Simulation summary

| Compound | System | Functional | Remark | Result |
|---|---|---|---|---|
| I-42d MgSiAs2(001) on F-43m GaAs(100), fit 2 | - | HSE | not checked against measurements | valence band step from GaAs to MgSiAs₂ -0.26 eV; conduction band step from GaAs to MgSiAs₂ 0.15 eV |
| Cmc21 Al4CO4(110) on P63/mmc BN(0001) | - | r2SCAN+rVV10 | - | ideal work of separation (W_sep) 0.29 J/m^2; minimum atom–atom distance between film and substrate 1.53 Å; interface dipole potential step ΔV 0.49 eV |
| cubic Nb(110) grown on monoclinic InGa₃N₄(010) [wurtzite (11-20)] | - | r2SCAN+rVV10 | - | minimum atom–atom distance between film and substrate 2.01 Å; interface dipole potential step ΔV 0.69 eV |
| tetragonal HfSiS(001) grown on cubic MgIn₂S₄(100) | - | r2SCAN+rVV10 | - | minimum atom–atom distance between film and substrate 2.90 Å; interface dipole potential step ΔV -1.14 eV |
| orthorhombic RuAs₂(101) grown on tetragonal PrSF(001) | - | r2SCAN+rVV10 | - | ideal work of separation (W_sep) 0.96 J/m^2; minimum atom–atom distance between film and substrate 2.39 Å; interface dipole potential step ΔV 0.05 eV |
| interface of BaZrₓSn₁₋ₓO₃ (x = 0.5) with LaYO₃, strained to LaInO₃ (001) | - | a dielectric-dependent hybrid+SOC | this method failed a lab check: barrier for electrons | conduction band step from BaZr₀.₅Sn₀.₅O₃ to LaYO₃ 0.861 eV |
| InP/Zn0.1875Cd0.8125Se on InP(110) | - | HSE06+SOC | - | valence band step from Zn₀.₁₈₇₅Cd₀.₈₁₂₅Se to InP 0.290 eV; calculated bandgap of InP 1.384 eV; calculated bandgap of Zn₀.₁₈₇₅Cd₀.₈₁₂₅Se 1.460 eV |
| ScSi deposited on 6H-SiC(0001) | - | r2SCAN with HSE06 band edges | this method failed its lab check | φ_Bn 0.90 eV; φ_Bp 2.01 eV |
| orthorhombic Pd₂B(010) grown on orthorhombic CsO(011) | - | r2SCAN+rVV10 | this method failed a lab check: work of separation | ideal work of separation (W_sep) 0.68 J/m^2 |
| Ag(111) in contact with Mo₅Si₃(101) | - | r2SCAN+rVV10 | - | separation work 2.43 J/m^2; W_ad (capped at 2γ_metal) 2.43 J/m^2; θ_c 16 °; interface distance d_int 2.03 Å |
| cubic BaZrO₃(100) grown on cubic NbN(100) | - | r2SCAN+rVV10 | this method missed its lab check | film electronic permittivity (out-of-plane) 4.52 |
| tetragonal Gd₂BiO₂(001)/cubic ZnS(100) | - | r2SCAN+rVV10 with HSE06 band edges | this method failed a lab check: a barrier's change between two metals on one substrate; 4f levels left out | φ_Bn 1.17 eV; φ_Bp 2.23 eV |
| rhombohedral RbTbS₂(10-14) grown on cubic InP(110) | - | r2SCAN+rVV10 | - | ideal work of separation (W_sep) 0.63 J/m^2; minimum atom–atom distance between film and substrate 2.63 Å; interface dipole potential step ΔV -1.35 eV |
| interface of Ge with In₀.₀₆₂₅Ga₀.₉₃₇₅As₀.₆₈₇₅P₀.₃₁₂₅, strained to Ge (110) | - | HSE06+SOC | - | valence band step from In₀.₀₆₂₅Ga₀.₉₃₇₅As₀.₆₈₇₅P₀.₃₁₂₅ to Ge 0.677 eV; calculated bandgap of Ge 0.716 eV; calculated bandgap of In₀.₀₆₂₅Ga₀.₉₃₇₅As₀.₆₈₇₅P₀.₃₁₂₅ 1.454 eV |
| ErSi deposited on Si(110), with B segregation | - | r2SCAN with HSE06 band edges | this method failed its lab check; 4f levels left out | φ_Bn 0.63 eV; φ_Bp 0.49 eV |
| P63/mmc MoTe2(0001) on Cmcm Al2TiO5(010) | - | r2SCAN+rVV10 with HSE06 band edges | - | valence band step from Al₂TiO₅ to MoTe₂ 3.56 eV; conduction band step from Al₂TiO₅ to MoTe₂ 0.04 eV |
| Fm-3m ZrO2(110), distorted by relaxation, on Pm-3m RuAl(110) | - | r2SCAN+rVV10 | it rests on a soft mode; this method missed its lab check | static ε_zz of the film (z along the normal) 31.2 |
| cubic YMg(110)/orthorhombic YF₃(010) | - | r2SCAN+rVV10 with HSE06 band edges | this method failed a lab check: a barrier's change between two metals on one substrate | φ_Bn 2.64 eV; φ_Bp 7.67 eV |
| Cmcm InVO4(011) on P63/mmc K3Sb(10-10) | - | r2SCAN+rVV10 with HSE06 band edges | - | valence band step from K₃Sb to InVO₄ -3.68 eV; conduction band step from K₃Sb to InVO₄ 0.10 eV |
| tetragonal Ta₅Ge₃(110) grown on hexagonal Ti₂GaN(0001) | - | r2SCAN+rVV10 | - | ideal work of separation (W_sep) 4.88 J/m^2; minimum atom–atom distance between film and substrate 2.74 Å; contact potential -0.77 eV |
| orthorhombic Hf₃AlN(021)/tetragonal CuBS₂(101) | - | r2SCAN+rVV10 with HSE06 band edges | this method failed a lab check: a barrier's change between two metals on one substrate | φ_Bn 1.23 eV; φ_Bp 1.50 eV |
| ML ZrSe₃/Ru(10-11) | - | r2SCAN+rVV10 with HSE06 band edges | the sheet didn't stay whole; this method failed a lab check: a barrier's change between two contacts, against spectra | φ_Bn 0.138 eV; φ_Bp 1.086 eV |
| Sc₃Si₅(11-20)/Si(001) interface with Ga substituted for Si | 1.12×10¹⁴ atoms/cm² | r²SCAN | the reference site may not be converged; a lone dopant may differ; an idealized interface; this method failed its lab check | E_seg (from bulk Si) -1.06 eV; interfacial segregation energy relative to bulk Sc₃Si₅ -0.11 eV; partitioning energy (bulk Sc₃Si₅ minus bulk Si) -0.95 eV |
| Ru(0001) in contact with CaTiO₃(100) | - | r2SCAN+rVV10 with HSE06 band edges | - | φ_Bn 0.31 eV |